crystal  system  theory  remark  log10 of the Eyring rate per bond in s⁻¹ (80 °C, 1 mol/L of etchant)  log10 of the Eyring rate per bond in s⁻¹ (160 °C, 1 mol/L of etchant)
hydrolytic Si–N scission by the acid H3O⁺(aq) in a Si(OH)3-NHSiH3 cluster representing silicon nitride  plus 2 explicit H2O, etchant conc. 1 M, proceeding associatively  PBE0-D3(BJ)/SMD//B3LYP-D4  this method missed its lab check; the change with temperature is unreliable; ωB97M-V's Si-N barriers are far below those from measured etch rates  6.1  5.6